Simulation summary

Within r²SCAN, Sn0.8Mg0.2O1.8 glass (remark: a learned potential made the glass) is found to have a static dielectric constant of 13.9. Within HSE, As0.27Se0.73 glass (remark: a learned potential made the glass) is found to have a calculated electronic gap not counting tail states of 2.19 eV. amorphous Ge50Si50 oxide was studied in r2SCAN with HSE06's shift (remark: a learned potential made the glass), where its calculated Tauc-plot optical bandgap equals 5.57 eV and its n(633 nm) equals 1.536. Within r²SCAN, AlSrSiOxNy glass (Al:Sr:Si = 72:17:11, O:N = 78:22) (remark: a learned potential made the glass) is found to have a static dielectric constant of 9.94. Within r2SCAN+rVV10, Ge0.06As0.33Se0.61 glass (remark: a learned potential made the glass) is found to have a density (d) of 4.334 g/cm³, a Young's modulus (Y) of 15.1 GPa, an average number of nearest neighbors per atom of 2.45, a mean bond distance of 2.419 Å and a formation energy E_f of -0.0699 eV/atom. Within r2SCAN with HSE06's shift, Hf0.67W0.33O2.33 glass (remark: a learned potential made the glass) is found to have a calculated Tauc-plot optical bandgap of 4.09 eV and a n(633 nm) of 2.031. Within r²SCAN, amorphous Sb31As18S41Se10 (remark: a learned potential made the glass) is found to have a static dielectric constant of 18.8. Ge0.41Ti0.27Nb0.26Al0.06O2.1 glass was studied in r2SCAN with HSE06's shift (remark: a learned potential made the glass), where its calculated Tauc-plot optical bandgap equals 4.52 eV and its n(633 nm) equals 1.946. Within r2SCAN+rVV10, B0.49Si0.37C0.14 glass (mass density 2.229 g cm⁻³) (remark: a learned potential made the glass) is found to have a Young's modulus (Y) of 155 GPa, a mean bond distance of 1.952 Å, a formation energy E_f of 0.357 eV/atom and a P of -6.1 GPa. Within r2SCAN with HSE06's shift, HfZrAlOxNy glass (Hf:Zr:Al = 66:24:10, O:N = 84:16) (remark: a learned potential made the glass) is found to have a calculated Tauc-plot optical bandgap of 4.19 eV and a n(633 nm) of 2.218. Within r2SCAN+rVV10, Si0.87P0.13O2.065 glass (remark: a learned potential made the glass) is found to have a density (d) of 2.222 g/cm³, a Young's modulus (Y) of 61.3 GPa, an average cation coordination of 4.03, a mean bond distance of 1.612 Å and a formation energy E_f of -2.86 eV/atom. Hf0.52Mg0.19La0.15Sr0.14O1.595 glass was studied in r2SCAN with HSE06's shift (remark: a learned potential made the glass), where its calculated Tauc-plot optical bandgap equals 5.56 eV and its n(633 nm) equals 1.979.